[HSE06] 1T'''-MoS2: calculated electronic band gap = 1.01 eV
[HSE06+D3] monoclinic TlHS [No. 4]: calculated electronic band gap = 1.93 eV
[HSE06] hexagonal W2XeS4 [No. 187]: calculated electronic band gap = 2.07 eV
[evGW0] rhombohedral KGeAs [No. 160]: calculated electronic band gap = 0.96 eV
[r²SCAN] trigonal TiNb8C8 [No. 162]: calculated electronic band gap = 0.00 eV
[G0W0 with spin-orbit coupling] trigonal CsZn2AsH2 [No. 164]: calculated electronic band gap = 1.77 eV
[HSE06] trigonal Rb3As2Cl9 [No. 164]: calculated electronic band gap = 3.06 eV
[HSE06+D3] triclinic CuTe2I [No. 1]: calculated electronic band gap = 1.36 eV; vs experiment: CuTe2I (P21/c): optical gap = 1.2 eV (single crystal, 298 K, spectral reflectance)